Computed values

Within r2SCAN+U, gallium antimonate (Cmmm) is found to have a shear elastic modulus of 110 GPa and a Young's modulus of 281 GPa. Co₂Fe₁₅Dy₂C (C2/m) was studied in r2SCAN, where its B0 equals 141 GPa.